DFT results

compound & symmetry & case & functional & remark & energy of defect formation with the Fermi level at the gap centre [eV] \\
\hline
AuSbO₃ & C2/m, #12 & substitutional tin impurity at the antimony site, at the chemical potentials of the host's decomposition phases & r2SCAN with HSE06 band edges & further charges may be stable; The perfect crystal gains by a distortion that a defect or a carrier set off in another calculation, so it is probably unstable at 0 K, and these numbers are for the undistorted form & 0.37 \\
Ga₂Na₂GeO₆ & C2/m, #12 & substitutional vanadium impurity at the gallium site, in the growth regime where the defect forms most readily & r2SCAN with HSE06 band edges & - & 0.24 \\
Li₈N₂Te & I4₁md, #109 & substitutional oxygen impurity at the nitrogen site, in the growth regime where the defect forms most readily & r2SCAN with HSE06 band edges & - & 0.70 \\
V₈BaO₂₁ & P1̄, #2 & substitutional fluorine impurity at the oxygen site, 2i site, fractional coordinates 0.32, 0.69, 0.74, growth regime where this defect forms most readily & r2SCAN with HSE06 band edges & further charges may be stable & -1.23 \\
YOF & P21/c & F on O's site, in the growth that favours it most & r2SCAN with HSE06 band edges & - & -1.24 \\
V₄Bi₆CaO₂₀ & P1̄, #2 & calcium on the bismuth site, 2i site, fractional coordinates 0.42, 0.79, 0.07, growth regime where this defect forms most readily & r2SCAN with HSE06 band edges & further charges may be stable & 0.32 \\
delafossite AlAgO₂ & R3̄m, #166 & substitutional silicon impurity at the aluminum site, at the chemical potentials of the host's decomposition phases & r2SCAN with HSE06 band edges & further charges may be stable & 1.12 \\
Mg3HgO4 & Cmmm & Mg on Hg's site, in equilibrium with the phases into which the crystal would decompose & r2SCAN with HSE06 band edges & Its formation energy is below zero at every Fermi level, so either the crystal takes up this defect in bulk, or a competing phase that would limit it isn't listed & -0.90 \\
HfBaN₂ & P4/nmm, #129 & hafnium on the barium site, in the growth regime where the defect forms most readily & r2SCAN with HSE06 band edges & further charges may be stable & 1.07 \\
YScO3 & Pnma & interstitial Sc, in the growth that favours it most & r2SCAN with HSE06 band edges & - & 1.17 \\
Mg₄Bi₂O₉ & P3̄c1, #165 & substitutional nickel impurity at the magnesium site, Wyckoff 4d, x = 1/3, y = 2/3, z = 0.02, equilibrium with the decomposition phases & r2SCAN with HSE06 band edges & - & 0.62 \\
InAlN2 & Pna21 & Mn on In's site, in equilibrium with the phases into which the crystal would decompose & r2SCAN with HSE06 band edges & - & 1.30 \\
CdMg₅O₆ & C2/m, #12 & substitutional cobalt impurity at the magnesium site, Wyckoff position 2a at (0, 0, 0), chemical potentials most favourable to the defect & r2SCAN with HSE06 band edges & - & 0.23 \\
AlGa₂N₃ & Imm2, #44 & interstitial gallium, in the growth regime where the defect forms most readily & r2SCAN with HSE06 band edges & - & 5.01 \\
TaON & C2/m, #12 & interstitial oxygen, in the growth regime where the defect forms most readily & r2SCAN with HSE06 band edges & - & 2.19 \\
Ga₂BaSi₂O₈ & C2/c, #15 & substitutional terbium impurity at the barium site, in the growth regime where the defect forms most readily & r2SCAN with HSE06 band edges & - & 1.07 \\
wolframite-type MoMgO₄ & - & substitutional niobium impurity at the molybdenum site, in the growth regime where the defect forms most readily & r2SCAN with HSE06 band edges & - & 1.00 \\
Sc₂KF₇ & Cmmm, #65 & substitutional magnesium impurity at the scandium site, in the growth regime where the defect forms most readily & r2SCAN with HSE06 band edges & further charges may be stable & -0.62 \\
Cd2OSe & I-42d & interstitial Se, in the growth that favours it most & r2SCAN with HSE06 band edges & - & 1.34 \\
Y3ScO6 & R-3 & Sc on Y's site, in the growth that favours it most & r2SCAN with HSE06 band edges & further charges may be stable & 0.32 \\
ordered Sc₀.₅Al₀.₅N & Pmc2₁, #26 & substitutional oxygen impurity at the nitrogen site, 2b (0.5 0.36 0.1), allowed μi giving the lowest defect E_form & r2SCAN with HSE06 band edges & - & -0.35 \\
Ti₅BaO₁₁ & P2₁/c, #14 & substitutional neodymium impurity at the barium site, in the growth regime where the defect forms most readily & r2SCAN with HSE06 band edges & further charges may be stable & -0.88 \\
BaZnO2 & P3121 & F on O's site, in the growth that favours it most & r2SCAN with HSE06 band edges & further charges may be stable & 0.22 \\
m-VLaO₄ & - & substitutional silicon impurity at the vanadium site, in the growth regime where the defect forms most readily & r2SCAN with HSE06 band edges & further charges may be stable & 0.39 \\